Q: What does DFT (r2SCAN) give for the Σ99 (557)[1-10] symmetric tilt grain boundary in diamond-cubic Ge (remark: a lower structure may exist; may depend on the cell's size)?
A: The minimum Ge-Ge distance is 2.38 Å.